We ran r2SCAN+rVV10 on the etch step (*Si)2(*SiCl)GeCl + Cl2(g) → (*Si)2GeCl2 + *SiCl2 (Cl2 breaking the Ge-Si dimer bond; Ge in place of the reacting Si atom) on mono-Cl-terminated Si(100)-(2×1) (one Cl bonded to each dimer atom) (1.18 nm² cell) and found that its length of the Ge–Cl bond formed in the reaction, in the product geometry is 2.26 Å and its length of the Si–Cl bond formed in the reaction, in the product geometry is 2.11 Å.
We ran LAK on r2SCAN geometries on an H atom (neighbours Ga at 1.67 Å (which has 3 O), Zn at 1.77 Å (3 O); nearest O at 2.67 and 2.73 Å) at an O vacancy holding one H (charge +1; as H on metal; the missing O was bonded to 2 In, 1 Ga and 1 Zn; nearest metals Ga at 1.7 Å, Zn at 2.0 Å, In at 2.6 Å, In at 2.9 Å and Ga at 3.2 Å) in a-InGaZnO4 (low density, 5.53 g/cc) (remark: such values missed their lab check, which had only other elements; a learned potential made the glass) and found that its ²H C_Q is 0.077 MHz and its asymmetry parameter η of the electric field gradient tensor is 0.07.
We ran optB88-vdW//rev-vdW-DF2 on NO adlayer on the Ir(111) surface (1.03 nm² cell) (remark: lies above a mixture of thinner and denser layers in rev-vdW-DF2) and found that its E_ads per adsorbate at 12.6 nm⁻² (average, negative = bound) is -1.82 eV and its E_ads per adsorbate at 13.6 nm⁻² (average, negative = bound) is -1.69 eV.
We ran GGA-PBEsol on the band of the Si-H stretch of SiH2 bonded to two O (2 modes per cell) at the reacting site after the step O-SiH3* + H2O → O-SiH2(OH)* + H2 (earlier: SiH3(NiPr2) binds at O-H and loses NiPr2 as HNiPr2) on low-cristobalite SiO2(101) (single-silanol coverage: 4.9 nm⁻²) (1.6 nm² cell) (remark: such values missed their lab check in r2SCAN+rVV10; the product may have lower forms) and found that its ω_harm (intensity-weighted mean) is 2190 cm-1.
When a Si atom (bonded to O and 3 C) of intact adsorbed SiMe3(OH) on amorphous Al2O3 bearing 7.2 OH groups per square nanometer (coverage 0.90 per nm²) is calculated with PBEsol ΔSCF on r2SCAN+rVV10 geometries (remark: its lab check passed, but had no case like this; one small patch, and a learned potential made the glass; the surface is metastable, as it has a lower form), the silicon 2p3/2 ionisation energy referred to the adsorbate-free surface's vacuum level after calibration against a single measured line is 107.00 eV.
We ran transition-state theory on r2SCAN+rVV10 on the reaction GeH4(g) → GeH3* + H* (dissociative adsorption; GeH3 goes to the Al rest atom and H to the Al adatom) at an adatom and the nearest rest atom (bare Al and bare Al) on clean Al-adatom AlN(0001)-(2×2) surface (1.00 nm² cell) (remark: this method missed its lab check on barriers; one fragment hasn't reached its own site) and found that its common logarithm of the barrier-crossing frequency per free site, in s⁻¹, from the gas at 1 Torr and 1100 °C is 4.0, its common logarithm of the barrier-crossing frequency per free site, in s⁻¹, from the gas at 1 Torr and 1350 °C is 4.0, its common logarithm of the barrier-crossing frequency per free site, in s⁻¹, from the gas at 1 Torr and 1600 °C is 4.0, its lg(k/s⁻¹), adsorbed state → TS, at 1100 °C is 11.5, its lg(k/s⁻¹), adsorbed state → TS, at 1350 °C is 11.6 and its lg(k/s⁻¹), adsorbed state → TS, at 1600 °C is 11.7.
We ran HSE06-D3(BJ)//r2SCAN+rVV10 on the reaction SiH3(g) + H* → SiH4(g) (abstraction by a radical) at a surface C atom at a step's edge on H-covered 4H-SiC(0001) with bilayer steps (2.62 nm² cell) (remark: r2SCAN+rVV10 missed its lab check on barriers; a barrierless path may exist) and found that its activation energy with respect to the adsorbed reactant is 0.69 eV, its ETS relative to separated reactants is 0.35 eV, its ΔE‡_rev (adsorbed products) is 0.16 eV and its overall barrier height, largest energy difference between any state and a later, higher one, counting desorption is 0.84 eV.
When a Cl atom (bonded to 3 W of the surface) of reacted AlMe2Cl (split into C2H6Al (on W) and Cl (on W)) on adsorbate-free W(110) (coverage 0.88 per nm²) is calculated with r2SCAN ΔSCF on r2SCAN+rVV10 geometries (remark: its lab check passed, but had no case like this; other products may be lower), the Cl 2p3/2 core-level binding energy (CLBE, Fermi-level reference, aligned to one measured peak) is 199.65 eV.
When an O atom (bonded to 1 In, 2 Ga and 1 Zn; 2.78 Å from the defect) at an O vacancy (charge 0; the missing O was bonded to 2 Ga and 1 Zn; nearest metals Zn at 1.5 Å, Ga at 1.6 Å, Ga at 2.3 Å, Ga at 2.5 Å and Ga at 3.4 Å) in amorphous mixed oxide of indium, gallium and zinc in the atomic proportions 2:1:1 is calculated with r²SCAN (remark: not checked against measurements; a learned potential made the glass; with the core hole its sign may differ), the ΔEB(O 1s, initial state) with respect to the pristine-film O average is 0.78 eV and the O 1s binding energy shift in the initial-state approximation, relative to the same atom without the defect is 0.17 eV.
When one F atom replacing one O atom in amorphous In-Ga-Zn oxide (In:Ga:Zn atomic ratio 1:3:6) (at an O site originally bonded to Ga at 1.82 Å, Ga at 1.90 Å, Zn at 2.02 Å) is calculated with HSE (remark: a learned potential made the glass; not checked against measurements; one site in one model), the incorporation energy of ½F2 into the O vacancy (initial charge 0, final charge +1, Fermi energy at the CBM, negative if exothermic) is -4.14 eV and the incorporation energy of ½F2 into the O vacancy (initial charge +2, final charge +1, Fermi energy at the CBM, negative if exothermic) is -4.77 eV.
We ran DD-PBE0 on one F atom replacing one O atom in amorphous In-Ga-Zn oxide (In:Ga:Zn atomic ratio 3:1:1) (at an O site originally bonded to Ga at 1.83 Å, In at 2.07 Å, In at 2.20 Å, Fermi level at the conduction band minimum, against ½F2 and ½O2) (remark: a learned potential made the glass; not checked against measurements; one site in one model; includes a lasting rearrangement of the glass) and found that its formation energy of the defect in the -1 charge state is 1.08 eV.
When the gas-phase ligand-exchange reaction NbI5 + Al(CH3)3 → Nb(CH3)I4 + Al(CH3)2I is calculated with PBE0-D3(BJ)//ωB97X-D3(BJ) (remark: not checked against measurements), the ΔHr(T = 298 K) is -32.1 kJ mol⁻¹.
We ran r²SCAN on an In atom (bonded to 6 O at 2.09 to 2.30 Å) in amorphous In-Ga mixed oxide with a molar In-to-Ga ratio of 3:1 (defect-free, quenched sample 2) (remark: such values missed their lab check, which had only other elements; a learned potential made the glass) and found that its QCC C_Q for In-115 is 245 MHz and its asymmetry parameter η of the electric field gradient tensor is 0.15.
We ran rev-vdW-DF2 on r2SCAN+rVV10 geometries on the reaction Si-Si + H2 → Si-H + H-Si of one molecule with one Si-Si bond in a-Si:H (10% H, H12Si108 cell) (lowest found in a search over such bonds) (remark: the same calculation in r2SCAN+rVV10 missed its lab check on reaction energies; a learned potential made the glass; some cells of the glass have a lower form) and found that its reaction energy relative to the gas-phase molecule and the pristine glass (negative = exothermic) is -1.13 eV.
When the first transition state in the aqueous cleavage of the Ge-N bond of Ge(OH)3-NH2 (a cluster model of the oxidised surface of a nitride of Ge) by H3PO4 (3 further explicit waters, etchant at 1 mol/L, associative path; at this point: Ge-O forms) is calculated with ωB97M-V/SMD//B3LYP-D4, the Ge-N Wiberg bond order (bond to the leaving group) is 0.60, the intrinsic atomic orbital (IAO) charge on the Ge center is 1.75 e, the charge of the departing N atom in the intrinsic atomic orbital basis is -0.74 e and the Wiberg bond order of the Ge–O bond being formed is 0.06.
We ran scalar-relativistic MP2 on the isolated neutral Ru–Rh diatomic system (lowest electronic state found, relative to the separate atoms) (remark: not checked against measurements; less sure, as one determinant describes the pair poorly; far from CCSD(T), as second order isn't enough) and found that its V(r = 1.8 Å) is -3.370 eV.
When the surface step cyclo[CH(SiCl)CHCHCHCH]* → (Cp)* + SiCl* on the Si-terminated C54-TiSi2(111) surface is calculated with harmonic transition-state theory on r2SCAN+rVV10//rev-vdW-DF2 (remark: the same calculation in rev-vdW-DF2 missed its lab check on barriers), the 200 °C forward rate constant, log10(k/s⁻¹) is 4.0, the 300 °C forward rate constant, log10(k/s⁻¹) is 5.5 and the 400 °C forward rate constant, log10(k/s⁻¹) is 6.6.
When W in place of one Pd atom 4.5 Å below the Pd(111) surface is calculated with r2SCAN+rVV10 on rescaled rev-vdW-DF2 geometries (remark: the same calculation in rev-vdW-DF2 missed its lab check on pure metals), the W_Pd defect formation energy with chemical potentials from solid W and solid Pd is -1.38 eV.
We ran r2SCAN on r2SCAN+rVV10 geometries on intact adsorbed MeCHO on 0.5 ML O(3-fold hollow)/Mo(110)-(2×1) (coverage 0.89 per nm²) and found that its work function after adsorption is 4.86 eV.
When the gas-phase electron–SiHFBr collision process yielding the SiHBr⁺ fragment ion, a neutral F atom and 2 free electrons is calculated with ωB97M-V//ωB97X-D3(BJ) (remark: not checked against measurements), the 0 K thermochemical limit for the reaction is 13.96 eV.
When AlCl2 adsorbed on the Al-terminated Al3Ti(110) surface is calculated with RPBE//rev-vdW-DF2 (remark: the same calculation in rev-vdW-DF2 missed its lab check), the formation energy with Al(s), HCl(g) and H2(g) as reference states is -2.84 eV.
When 2H-WS2:Nb (P63/mmc, [Nb] = 7.7×10²⁰ cm⁻³, 4.17% of W sites) (bulk layered crystal, periodic array of neutral dopants, at the undoped r2SCAN+rVV10 lattice) is calculated with r2SCAN+rVV10 (remark: not checked against measurements), the ⟨Δa/a⟩ expected on full cell relaxation is -0.063 %, the stress-free strain along c is -0.831 %, the relative change in lattice parameter perpendicular to c at zero stress is 0.321 %, the lattice strain Δa/a0 normalised by the number of dopant atoms per unit volume is -0.82 Å3 and the theoretical ΔEg from dopant-induced strain only is -0.047 eV.
We ran r2SCAN ΔSCF on r2SCAN+rVV10 geometries on a Si atom (bonded to 2 Cl, and to Co and Si of the surface) of intact adsorbed SiCl2 on CoSi2(111) (bare, Si-Co-Si termination) (coverage 0.91 per nm²) (remark: not checked against measurements) and found that its Si 2p3/2 chemical shift from silicon bonded to 2 Cl in the free SiCl2 molecule, vacuum-referenced by adding the adsorbate-free surface's work function is -3.24 eV, its silicon 2p3/2 chemical shift (initial-state part, relative to silicon bonded to 2 Cl in SiCl2 vapour, after adding the work function of the surface without adsorbates) is 0.47 eV and its Si 2p3/2 binding-energy shift due to final-state effects, relative to silicon bonded to 2 chlorine atoms in gaseous SiCl2, after adding the work function of the surface without adsorbates is -3.71 eV.
When the reaction Ge-H* + HfCl4 → Ge-HfCl3* + HCl (ligand exchange on a hydrogen-ended surface) on Ge(100)-(2×1), with one H on each dimer atom (1.28 nm² cell) is calculated with transition-state theory on HSE06-D3(BJ)//r2SCAN+rVV10 (remark: not checked against measurements; the products lie above the transition state), the common logarithm of the barrier-crossing frequency per free site, in s⁻¹, from the gas at 1 Torr and 100 °C is -7.9, the common logarithm of the barrier-crossing frequency per free site, in s⁻¹, from the gas at 1 Torr and 200 °C is -5.9, the common logarithm of the barrier-crossing frequency per free site, in s⁻¹, from the gas at 1 Torr and 300 °C is -4.6, the common logarithm of the barrier-crossing frequency per free site, in s⁻¹, from the gas at 1 Torr and 400 °C is -3.6, the lg(k/s⁻¹), adsorbed state → TS, at 100 °C is -6.3 and the lg(k/s⁻¹), adsorbed state → TS, at 200 °C is -2.2.
When a 6-atom Rh cluster on bare TaC(100) (unreacted with the surface) is calculated with GGA-PBEsol (remark: the same calculation in r2SCAN+rVV10 missed its lab check; a larger cell may hold a lower, longer shape), the energy of the heaped or upright form less the flat-lying form is 0.36 eV.
When a Zr atom (bonded to 4 N, and to 2 O of the surface) of intact adsorbed Zr(NMe2)4 on hydroxylated monoclinic HfO2(-111), with 2.3 terminal OH and 2.3 bridging OH per nm² (coverage 0.76 per nm²) is calculated with r2SCAN on r2SCAN+rVV10 geometries (remark: at best metastable, as a reacted form is lower), the Q_Bader of Zr (ground state) is 2.46 e, the Bader charge of Zr with the core hole (hole charge included) is 2.37 e and the ΔN_Bader of the adsorbate (core-hole state minus ground state, overestimates charge transfer) is 0.30.
We ran ωB97M-V//ωB97X-D3(BJ) on the abstraction GeCl4(g) + SiCl3(g) → GeCl3(g) + SiCl4(g) and found that its ΔHr(T = 298 K) is -83.4 kJ mol⁻¹, its ΔG_rxn (100 °C, 1 bar) is -83.0 kJ mol⁻¹, its ΔG_rxn (200 °C, 1 bar) is -82.9 kJ mol⁻¹, its ΔG_rxn (300 °C, 1 bar) is -82.8 kJ mol⁻¹ and its ΔG_rxn (400 °C, 1 bar) is -82.7 kJ mol⁻¹.
We ran LDA on antipolar orthorhombic (Pbca) Hf0.75Zr0.25O2 with uncompensated vacancies on 3.12% of the O sites (stress-free, one quasi-random Hf24Zr8O62 cell) (remark: not checked against measurements) and found that its pseudocubic lattice parameter, shortest axis is 4.959 Å, its median of the three pseudocubic lattice parameters is 4.988 Å and its longest pseudocubic axis is 5.185 Å.
We ran rev-vdW-DF2//PBE0-D3(BJ) on the gas-phase reaction SiH3Cl → SiHCl + H2 (remark: not checked against measurements) and found that its ΔHr(T = 298 K) is 178.7 kJ mol⁻¹.
When the reaction HCl(g) → HCl(surface, split or whole) on hydroxylated rutile SnO2(110), with 4.7 terminal OH and 4.7 bridging OH per nm², after adsorbing 6.2 HCl per nm² (1.29 nm² cell) is calculated with HSE06//r2SCAN+rVV10 (remark: not checked against measurements; sensitive to the slab's thickness), the ΔEr averaged over coverage from 0 to this value is -0.76 eV and the coverage-averaged reaction energy, 4.7 nm⁻² → this coverage is -0.33 eV.
When the tungsten carbide W2C (space group P-31m, trigonal) is calculated with RPBE on r2SCAN geometries, the ΔHf (against diamond) is -0.05 eV atom⁻¹.
When the gas-phase reaction C2F5I⁻ → CF2I + CF3⁻ (parent molecule: pentafluoroiodoethane) is calculated with ωB97M-V//ωB97X-D3(BJ) (remark: not checked against measurements), the ΔE of dissociation at 0 K is 3.48 eV.